compound, system, functional, remark, result
the gas-phase dissociation n-C3F7OCF=CF2⁻ → CF3CFCF2OCFCF2⁻ (rearranged) + F, parent molecule: perfluoro(propyl vinyl ether), ωB97M-V//ωB97X-D3(BJ), not checked against measurements, energy of dissociation at 0 K 1.77 eV
amorphous InGaZnO4 (cooled at 3 K/ps), "O atom (bonded to 3 Ga; 2.68 Å from the defect) at an O vacancy holding one H (charge +1; as H on metal; the missing O was bonded to 3 Ga; nearest metals Ga at 1.6 Å, Ga at 2.1 Å, Ga at 2.7 Å, Ga at 2.8 Å and In at 3.3 Å)", LAK on r2SCAN geometries, such values missed their lab check; a learned potential made the glass; includes a lasting rearrangement of the glass, ¹⁷O QCC (C_Q) 4.67 MHz
rock-salt YSe, DFT-r2SCAN optimised crystal structure, DFT-PBEsol, the lattice has imaginary phonons at 295 K in one or more functionals, "product of bulk resistivity and electron mean free path, ρ₀λ, for constant mean free path 10.7 ×10⁻¹⁶ Ω m²"
ionizing collision of an electron with a free GeF4(PH3) molecule producing GeF3(PH3) + F⁺ + 2e, -, ωB97M-V//ωB97X-D3(BJ), not checked against measurements, thermochemical threshold at 0 K 22.50 eV